Calculated properties

| formula | space group | functional | volume [Å³ per atom] |
|---|---|---|---|
| monoclinic CaSnVO5 | C2/c, No. 15 | r²SCAN+U | 13 |